LaAlTa$_{2}$S$_{8}$ (#8), -2% biaxial strain in the (001) plane by PET-OMat-S (machine-learned potential) → volume 23.6 Å3/atom
YCd$_{3}$ (#225) by SevenNet-0 (machine-learned potential) → B$_{0}$ 54 GPa
InAl7P5As3 (Cm), on the lattice of InGa7P5As3 by PBE → calculated minimum direct band gap 1.637 eV
Li$_{4}$SnO$_{4}$ (#87) by PBE (remark: doubtful) → directionally averaged hole effective mass (harmonic mean) 5.138 mₑ
La$_{2}$YAlO$_{6}$ (#6) by PBE → average nearest-neighbor distance at the 5-coordinate Al site 1.932 angstrom
SnMoS$_{2}$Te$_{2}$ (#156) by rev-vdW-DF2 → volume 23.4 Å3/atom
ZnSO$_{4}$ (#216), at 3 GPa by PBEsol → CBM effective mass 0.52 mₑ
3R delafossite YCuO$_{2}$ by PBE+U → calculated minimum direct band gap 3.228 eV